## moissanite-6H (silicon carbide), started as P63mc (form 1)
LDA results
total energy with respect to the Imm2 structure: -663.4 meV/atom

## ZrPtS4, two-dimensional structure, +2% uniaxial strain in its plane, at right angles to a shortest lattice vector
PBEsol results
remark: without LO-TO splitting
highest-frequency Γ mode without LO–TO splitting: 327 cm⁻¹